An inhibitor layer of 1,3-dimethylimidazol-2-ylidene (bound by IMe → IMe*) on amorphous Al₂O₃ with 7.2 OH/nm² (surface cell area 1.11 nm²) was studied in ωB97M-V//r2SCAN+rVV10 (remark: r2SCAN+rVV10 missed its lab check on layers' densities and losses; one more molecule would fit; one patch of a glass that a learned potential made; the slab has a lower form), where its saturation density of molecules, until sites are exhausted or further molecules bind over 0.5 eV more weakly than the first equals 0.9 molecules per nm². An inhibitor layer of pivalic acid (bound by tBuCOOH → C5H9O2* + ½ H2) on pristine Ru(0001) (surface cell area 1.57 nm²) was studied in r2SCAN+rVV10 (remark: this method missed its lab check on layers' densities and losses), where its saturation density of molecules, until sites are exhausted or further molecules bind over 1.3 eV more weakly than the first equals 3.8 molecules per nm². Within RPBE//r2SCAN+rVV10, an inhibitor layer of hexamethyldisilazane (bound by SiMe3(NHSiMe3) → Si2C6H18N* + ½ H2) on pristine Cu(111) (surface cell area 1.48 nm²) (remark: r2SCAN+rVV10 missed its lab check on layers' densities and losses; the full layer is unfavourable at 200 °C and 100 Pa; this layer may not form) is found to have a saturation density of molecules, until sites are exhausted or further molecules bind over 0.5 eV more weakly than the first of 2.7 molecules per nm². Within rev-vdW-DF2//r2SCAN+rVV10, an inhibitor layer of trimethoxy(propyl)silane (bound by Si(nPr)(OMe)3 + H* → SiC5H13O2* + CH4O) on methylated amorphous SiO2 (a model of SiOCH), with 2.8 Si-CH3 and 1.4 OH per nm² (1.45 nm² cell) (remark: r2SCAN+rVV10 missed its lab check on layers' densities and losses; another form might fill its gaps; one patch of a glass that a learned potential made; the slab may have a lower form; this layer may not form) is found to have a saturation density of molecules, until sites are exhausted or further molecules bind over 0.6 eV more weakly than the first of 0.7 molecules per nm². Within HSE06-D3(BJ)//r2SCAN+rVV10, an inhibitor layer of aniline (bound by aniline + OH* → C6H6N* + H2O) on amorphous HfO₂ with 6.7 OH/nm² (surface cell area 1.19 nm²) (remark: r2SCAN+rVV10 missed its lab check on layers' densities and losses; one patch of a glass that a learned potential made; the full layer is unfavourable at 200 °C and 100 Pa) is found to have a saturation density of molecules, until sites are exhausted or further molecules bind over 0.6 eV more weakly than the first of 4.2 molecules per nm².